DFT results

| crystal | space group | system | lab value | theory | remark | result |
|---|---|---|---|---|---|---|
| Fr2NbSeBr5 | I4mm | (100) surface, 11.3 Å film | - | DFT-PBEsol | - | calculated band gap Eg 1.28 eV |
| monoclinic AgSbS2 | P2/c | - | AgSbS2 (phase not stated): band gap 1.73 eV | hybrid DFT (HSE06) | - | calculated band gap Eg 1.36 eV |
| rhombohedral Ta6VC7 | R-3m | W(Ta) center (site 1 of 3), 16.7% W | - | rVV10 | - | density of states within about 0.4 eV of the Fermi energy 0.383 states/eV per atom |
| CaSnO3 | R-3 | (10-11) surface, 13.6 Å film | - | hybrid DFT (HSE06) | - | electron affinity 2.30 eV |
| orthorhombic PtPdSi2(010) surface | Pmc2_1 | 6.0 Å film | - | DFT (r2SCAN) | - | γ_surf 2.03 J m-2 |
| chalcopyrite-type ZnGeP2 | - | Ni(Zn) center, 1 in 8 | - | DFT (r2SCAN) | doubtful: the moment doesn't fit the electron count, so bands are partly filled on this k-mesh | total spin magnetic moment of the cell 1.333 μ_B; highest spin moment of any atom 0.697 μ_B |
| monoclinic Pt5Ni4 | C2/m | - | - | hybrid DFT (HSE06) | - | calculated band gap Eg 0.00 eV |
| hexagonal AlB2(10-11) surface | P6/mmm | 6.1 Å film | - | r²SCAN+D3(BJ)-ATM | - | density of states within about 0.2 eV of the Fermi energy 0.271 states/eV per atom |